Simulation summary

crystal; case; method; remark; valence band offset (this phase's VBM minus the wurtzite film's, aligned on the anions) [eV]; conduction-band edge referenced to that of the wurtzite film, with anion-site alignment [eV]
layered hexagonal phase of GaN with a boron cation fraction of 4.17%, constrained to stay flat; Ga₄₆B₂N₄₈ SQS supercell, one configuration, coherent with wurtzite (0001) at -1% biaxial strain; HSE06 on r2SCAN+rVV10 geometries; not checked against measurements; -0.12; 0.04
layered hexagonal phase of ZnO with a magnesium cation fraction of 33.3%, constrained to stay flat; Zn₃₂Mg₁₆O₄₈ SQS supercell, one configuration, coherent with wurtzite (0001) at -3% biaxial strain; HSE06 on r2SCAN+rVV10 geometries; not checked against measurements; -0.02; -0.24
layered hexagonal phase of GaN with an indium cation fraction of 33.3%, constrained to stay flat; Ga₃₂In₁₆N₄₈ SQS supercell, one configuration, coherent with wurtzite (0001) at +2% biaxial strain; HSE06 on r2SCAN+rVV10 geometries; not checked against measurements; 0.04; 0.24
layered hexagonal phase of AlN with a lutetium cation fraction of 33.3%, constrained to stay flat; Al₃₂Lu₁₆N₄₈ SQS supercell, one configuration, coherent with wurtzite (0001) at 0% biaxial strain; HSE06 on r2SCAN+rVV10 geometries; not checked against measurements; 1.25; -0.48
layered hexagonal phase of AlN with a scandium cation fraction of 41.7%, constrained to stay flat; Al₂₈Sc₂₀N₄₈ SQS supercell, one configuration, coherent with wurtzite (0001) at +2% biaxial strain; HSE06 on r2SCAN+rVV10 geometries; not checked against measurements; 0.89; -0.43
layered hexagonal phase of GaN with a scandium cation fraction of 8.33%, constrained to stay flat; Ga₄₄Sc₄N₄₈ SQS supercell, one configuration, coherent with wurtzite (0001) at +2% biaxial strain; HSE06 on r2SCAN+rVV10 geometries; not checked against measurements; 0.48; 0.32
layered hexagonal phase of AlN with a scandium cation fraction of 8.33%, constrained to stay flat; Al₄₄Sc₄N₄₈ SQS supercell, one configuration, coherent with wurtzite (0001) at +3% biaxial strain; HSE06 on r2SCAN+rVV10 geometries; not checked against measurements; 1.04; 0.15
layered hexagonal phase of AlN with a scandium cation fraction of 33.3%, constrained to stay flat; Al₃₂Sc₁₆N₄₈ SQS supercell, one configuration, coherent with wurtzite (0001) at +2% biaxial strain; HSE06 on r2SCAN+rVV10 geometries; not checked against measurements; 1.07; -0.43
layered hexagonal phase of AlN with a lutetium cation fraction of 8.33%, constrained to stay flat; Al₄₄Lu₄N₄₈ SQS supercell, one configuration, coherent with wurtzite (0001) at +1% biaxial strain; HSE06 on r2SCAN+rVV10 geometries; not checked against measurements; 1.39; 0.39
layered hexagonal phase of AlN with a boron cation fraction of 4.17%, constrained to stay flat; Al₄₆B₂N₄₈ SQS supercell, one configuration, coherent with wurtzite (0001) at -3% biaxial strain; HSE06 on r2SCAN+rVV10 geometries; not checked against measurements; 1.01; 0.12
layered hexagonal phase of GaN with an yttrium cation fraction of 33.3%, constrained to stay flat; Ga₃₂Y₁₆N₄₈ SQS supercell, one configuration, coherent with wurtzite (0001) at +3% biaxial strain; HSE06 on r2SCAN+rVV10 geometries; not checked against measurements; 0.45; 0.12
layered hexagonal (held flat) AlN with Lu on 16.7% of the cation sites; clamped to the wurtzite phase's (0001) plane at 0% biaxial strain, one quasi-random Al40Lu8N48 cell; HSE06 on r2SCAN+rVV10 geometries; not checked against measurements; 1.46; -0.11
layered hexagonal phase of GaN with a lutetium cation fraction of 8.33%, constrained to stay flat; Ga₄₄Lu₄N₄₈ SQS supercell, one configuration, coherent with wurtzite (0001) at -1% biaxial strain; HSE06 on r2SCAN+rVV10 geometries; not checked against measurements; 0.19; 0.10
layered hexagonal phase of Al₀.₆₇Sc₀.₃₃N with a boron cation fraction of 16.7%, constrained to stay flat; Al₂₄Sc₁₆B₈N₄₈ SQS supercell, one configuration, coherent with wurtzite (0001) at +3% biaxial strain; HSE06 on r2SCAN+rVV10 geometries; not checked against measurements; 0.50; -0.05
layered hexagonal phase of GaN with a scandium cation fraction of 33.3%, constrained to stay flat; Ga₃₂Sc₁₆N₄₈ SQS supercell, one configuration, coherent with wurtzite (0001) at -1% biaxial strain; HSE06 on r2SCAN+rVV10 geometries; not checked against measurements; 0.83; 0.31
layered hexagonal phase of AlN with an indium cation fraction of 16.7%, constrained to stay flat; Al₄₀In₈N₄₈ SQS supercell, one configuration, coherent with wurtzite (0001) at -2% biaxial strain; HSE06 on r2SCAN+rVV10 geometries; not checked against measurements; 0.71; 0.28
layered hexagonal phase of AlN with a lanthanum cation fraction of 8.33%, constrained to stay flat; Al₄₄La₄N₄₈ SQS supercell, one configuration, coherent with wurtzite (0001) at +1% biaxial strain; HSE06 on r2SCAN+rVV10 geometries; not checked against measurements; 0.77; 0.16
layered hexagonal (held flat) AlN with Gd on 16.7% of the cation sites; clamped to the wurtzite phase's (0001) plane at -1% biaxial strain, one quasi-random Al40Gd8N48 cell; HSE06 on r2SCAN+rVV10 geometries; "not checked against measurements; 4f levels left out"; 0.83; -0.26
layered hexagonal (held flat) Al0.67Sc0.33N with Ga on 16.7% of the cation sites; clamped to the wurtzite phase's (0001) plane at +1% biaxial strain, one quasi-random Al24Sc16Ga8N48 cell; HSE06 on r2SCAN+rVV10 geometries; not checked against measurements; 1.18; -0.44
(Mg, Ta) co-doped layered hexagonal AlN with 25% Mg and 12.5% Ta on the cation sites, layers held flat; Al₃₀Mg₁₂Ta₆N₄₈ SQS supercell, one configuration, coherent with wurtzite (0001) at +3% biaxial strain; HSE06 on r2SCAN+rVV10 geometries; not checked against measurements; 0.35; -0.81
layered hexagonal phase of GaN with a scandium cation fraction of 41.7%, constrained to stay flat; Ga₂₈Sc₂₀N₄₈ SQS supercell, one configuration, coherent with wurtzite (0001) at +3% biaxial strain; HSE06 on r2SCAN+rVV10 geometries; not checked against measurements; 0.57; 0.19